First-principles data

Calculations on the reaction Si-O + H2 → Si-H + H-O of one molecule with one Si-O bond in non-crystalline SiOCN with 11 atom % H (represented by Si40O40N18C10H14) (in the TS for cleavage of one 1.67 Å bond selected for a low saddle-point energy, between the attacked Si (bonded to 3 O, 1 C) and the leaving O (bonded to 2 Si, bond angle 158°)) with r2SCAN+rVV10 (remark: the glass is a bond-switching model; other bonds change too; the highest of 2 saddles) yield a Si–O distance for the scissile bond (attacked to departing atom) of 1.91 Å, a distance between the attacked Si and the attacking H of the molecule of 2.09 Å, a H–H separation between the attacking and transferring atoms of the molecule of 1.55 Å and an internuclear distance r from the migrating H to the leaving-group O of 0.98 Å.

Calculations on the reaction Si-O + HF → Si-F + H-O of one molecule with one Si-O bond in a-SiO2 (normal density, bond-switching model) (before reaction, molecule adjacent to a single bond of length 1.64 Å selected for low TS energy, target Si bound to 4 O, departing O bound to 2 Si with a bond angle of 129°) with r2SCAN+rVV10 (remark: the glass is a bond-switching model) yield a Si–O distance for the scissile bond (attacked to departing atom) of 1.64 Å, a distance of the molecule's fluorine atom from the attacked silicon atom of 4.37 Å, a d(F_molecule–H_transferred) of 0.95 Å and an internuclear distance r from the migrating H to the leaving-group O of 3.46 Å.

Calculations on the reaction Si-O + HCl → Si-Cl + H-O of one molecule with one Si-O bond in porous OSG (SiCOH) with CH3/Si = 2/3 (Si27C18O45H54 cell) (at one 1.63 Å bond picked for a low product, with the attacked Si bonded to 3 O and 1 C, and the leaving O to 2 Si at an angle of 151° to the bond, with the molecule beside it, before it reacts) with r2SCAN+rVV10 (remark: the glass is a bond-switching model) yield a Si–O distance for the scissile bond (attacked to departing atom) of 1.65 Å, a distance of the molecule's chlorine atom from the attacked silicon atom of 4.03 Å, a d(Cl_molecule–H_transferred) of 1.31 Å and an internuclear distance r from the migrating H to the leaving-group O of 1.84 Å.

Calculations on the reaction Si-O + HCl → Si-Cl + H-O of one molecule with one Si-O bond in Si36O75H6 model of amorphous SiO2 with a 1:6 OH-to-Si ratio (in the final state of the reaction at Si in 4-fold O coordination, cleaving a typical 1.64 Å bond to O that linked 2 Si at an angle of 132°) with r2SCAN+rVV10 (remark: the glass is a bond-switching model) yield a Si–O distance for the scissile bond (attacked to departing atom) of 3.11 Å, a distance of the molecule's chlorine atom from the attacked silicon atom of 2.01 Å, a d(Cl_molecule–H_transferred) of 3.57 Å and an internuclear distance r from the migrating H to the leaving-group O of 0.97 Å.

Calculations on the reaction Si-O + HCl → Si-Cl + H-O of one molecule with one Si-O bond in hybrid organosilica glass (SiCOH) with CH2 substituted for one in four bridging oxygens (simulation cell Si32C16O48H32) (in the TS for cleavage of one 1.63 Å bond selected for a low saddle-point energy, between the attacked Si (bonded to 3 O, 1 C) and the leaving O (bonded to 2 Si, bond angle 130°)) with r2SCAN+rVV10 (remark: the glass is a bond-switching model; the attacked bond doesn't fully break) yield a Si–O distance for the scissile bond (attacked to departing atom) of 1.85 Å, a distance of the molecule's chlorine atom from the attacked silicon atom of 2.53 Å, a d(Cl_molecule–H_transferred) of 1.85 Å and an internuclear distance r from the migrating H to the leaving-group O of 1.01 Å.

Calculations on the reaction Si-O + HF → Si-F + H-O of one molecule with one Si-O bond in amorphous Si2N2O (at one 1.63 Å bond picked for a low transition state, with the attacked Si bonded to 3 O and 1 N, and the leaving O to 2 Si at an angle of 122° to the bond, with the molecule beside it, before it reacts) with r2SCAN+rVV10 (remark: a learned potential made the glass) yield a Si–O distance for the scissile bond (attacked to departing atom) of 1.63 Å, a distance of the molecule's fluorine atom from the attacked silicon atom of 3.27 Å, a d(F_molecule–H_transferred) of 0.95 Å and an internuclear distance r from the migrating H to the leaving-group O of 3.43 Å.